{"formula": "Pt₂FeW", "sg": "I4/mmm", "case": "(100) facet, 7.5 Å slab", "xc": "hybrid DFT (HSE06)", "magnetic moment [μB per atom]": 0.63}
{"formula": "Ag₂Pd₅La", "sg": "I4/mmm", "case": "(100) facet, 8.3 Å slab", "xc": "DFT (r2SCAN)", "remark": "doubtful", "DOS near EF (about ±0.2 eV) [states/eV per atom]": 0.266}
{"formula": "Sn2Te3", "sg": "R-3m", "case": "Br substituting for Te (3-fold site), 1 in 21", "xc": "rVV10", "DOS near EF (about ±0.4 eV) [states/eV per atom]": 0.574}
{"formula": "ordered Mg₀.₂₅Zn₀.₇₅Te", "case": "(11-20) slab, ~11 Å thick, outermost Te replaced by S", "xc": "hybrid DFT (HSE06)", "calculated band gap [eV]": 2.95}
{"formula": "BiAgMg", "sg": "P4/nmm", "case": "(001) facet, 13.7 Å slab", "xc": "DFT (LDA)", "remark": "doubtful", "workfunction [eV]": 3.71}
{"formula": "Rh₆NbHf", "sg": "P4/mmm", "xc": "TM", "DOS near EF (about ±0.4 eV) [states/eV per atom]": 0.726}
{"formula": "ScLa₃H₄I₈", "sg": "Imm2", "xc": "DFT (LDA)", "remark": "doubtful: it includes the strain energy of another functional's geometry", "enthalpy of mixing ΔH_mix from the P63/mmc end members LaHI₂ and ScHI₂ [meV atom⁻¹]": 28.49}
{"formula": "LaMg₂Ca", "sg": "Fm-3m", "case": "Sc-for-Ca substitution, 1/8 substitution", "xc": "BEEF-vdW", "DOS near EF (about ±0.4 eV) [states/eV per atom]": 0.982}
{"formula": "Cu₇Pt₅", "sg": "C2/m", "case": "neutral antisite Cu on the Pt sublattice (site 3 of 3), 36-atom supercell", "xc": "DFT (r2SCAN)", "average outward breathing displacement of the defect's nearest neighbours [Å]": -0.036, "maximum host-atom displacement Δr_max [Å]": 0.064}
{"formula": "La₂SeF₂Cl₂", "sg": "R-3m", "xc": "DFT (LDA)", "effective mass of electrons [mₑ]": 0.92}
{"formula": "PtCoZr₄", "sg": "P4/mcc", "xc": "DFT-PBEsol", "elastic tensor component C33 [GPa]": 220.5, "elastic tensor component C44 [GPa]": 34.07, "polycrystalline Poisson's ratio ν (Hill average)": 0.390, "longitudinal sound velocity vl (polycrystalline) [km/s]": 4.507, "transverse sound velocity vt of the polycrystalline aggregate [km/s]": 1.915, "Debye temperature (elastic) [K]": 243.0}
{"formula": "Ga₃CuGd", "sg": "I4mm", "xc": "hybrid DFT (HSE06)", "magnetic moment [μB per atom]": 1.43}
{"formula": "CuAu₃", "sg": "Pmmm", "case": "(110) facet, 8.1 Å slab", "xc": "DFT (r2SCAN)", "E_surf [J/m^2]": 1.17}
{"formula": "SnIn₆P₄As₂Sb", "sg": "C2", "case": "short dopant–dopant distance", "xc": "DFT-PBEsol", "remark": "doubtful: the reference from which the result counts may be unsound", "pair interaction energy E_int (negative values indicate attraction) [eV]": -0.029}
{"formula": "Sn₂NiLa₆", "sg": "Fm-3m", "xc": "r2SCAN+rVV10+SOC", "DOS near EF (about ±0.4 eV) [states/eV per atom]": 0.996}
{"formula": "SnRaNa₂Se₄", "sg": "I-42m", "xc": "DFT-PBEsol", "density ρ [g/cm^3]": 4.868, "mean NN distance [Å]": 2.727, "lattice parameter along the a axis [Å]": 7.607, "c lattice constant [Å]": 8.331, "average distance between Na and its 4 nearest neighbours [Å]": 2.831}